First-principles data

| crystal | symmetry | functional | formation energy per atom [eV per atom] |
|---|---|---|---|
| monoclinic strontium calcium oxide (Sr5CaO6) | C2/m | DFT (r2SCAN) | -3.00 |